Calculated properties

YHf2Zn6 [P6/mmm] was studied in r2SCAN, where its density of states at the Fermi energy including spin-orbit interaction equals 0.45 per eV per atom and its E_coh (SOC) equals 3.07 eV/atom.

Within r2SCAN, Ni5Pt [Cm] is found to have a density of states at the Fermi energy including spin-orbit interaction of 1.20 per eV per atom and an E_coh (SOC) of 4.64 eV/atom.

Pd2Au5In [Pbam] was studied in r2SCAN, where its density of states at the Fermi energy including spin-orbit interaction equals 0.26 per eV per atom.

Within r2SCAN+rVV10, Ba2LaAl2Sb4 [C2/m] is found to have a density of states at the Fermi energy including spin-orbit interaction of 0.43 per eV per atom.

Within r2SCAN, Sr2Pd15Au2 [R-3m] is found to have a density of states at the Fermi energy including spin-orbit interaction of 1.05 per eV per atom.

YRhPt2Si2 [P-3m1] was studied in r2SCAN, where its density of states at the Fermi energy including spin-orbit interaction equals 0.32 per eV per atom and its E_coh (SOC) equals 5.89 eV/atom.

Within r2SCAN, CrAg3Au12 [P4/mmm] is found to have a density of states at the Fermi energy including spin-orbit interaction of 0.31 per eV per atom.

Mg3Ag3AuZn2 [P-62m] was studied in r2SCAN, where its density of states at the Fermi energy including spin-orbit interaction equals 0.26 per eV per atom.

Rb9Au3O2 [P-3m1] was studied in r2SCAN, where its density of states at the Fermi energy including spin-orbit interaction equals 0.44 per eV per atom.

Within r2SCAN, PdPt2P [Cmcm] is found to have a density of states at the Fermi energy including spin-orbit interaction of 0.32 per eV per atom.

Within r2SCAN, Mg3Pt2AuGa3 [P-62m] is found to have a density of states at the Fermi energy including spin-orbit interaction of 0.33 per eV per atom.

Hf2Rh3Ga [P-3m1] was studied in r2SCAN, where its density of states at the Fermi energy including spin-orbit interaction equals 0.80 per eV per atom.